## RuCp2 adsorbed on α-cristobalite SiO2(101) with 4.9 Si-CH3 per nm², adsorbed as the whole molecule, 0.61 per square nanometre
RPA@PBEsol//r²SCAN+rVV10 results
remark: not checked against measurements
energy of adsorption, negative when adsorption is favorable: -0.39 eV

## NO adsorbed on a bare TiN(100) slab, adsorbed as the whole molecule, 0.86 per square nanometre
vdW-DF2 results
remark: the same calculation in r2SCAN+rVV10 missed its lab check
energy of adsorption, negative when adsorption is favorable: -1.98 eV